Simulation summary

## orthorhombic Rb$_{2}$PdS$_{2}$ [Immm, #71], [100] axis strained uniaxially by +1%
PBEsol results
lowest optical phonon at the zone centre (negative if imaginary): 58.12 cm⁻¹
mean electronic relative permittivity: 5.778
long-wavelength refractive index (mean over directions): 2.404

## orthorhombic LaYOs$_{2}$Ge$_{2}$Si$_{4}$ [Amm2, #38]
SevenNet-l3i5 (machine-learned potential) results
lowest optical phonon at the zone centre (negative if imaginary): 48.24 cm⁻¹